We ran r²SCAN on Pt1 Sc1 Zn1(010) surface (#63) (terminated by a half-occupied layer of Zn over Pt) and found that its vertical relaxation of surface zinc (negative towards the centre of the slab) is -0.05 Å.

When Lu1 Zn2(001) surface (#74) (terminated by 2 Zn over Lu) is calculated with r²SCAN, the vertical relaxation of surface zinc (negative towards the centre of the slab) is -0.08 Å.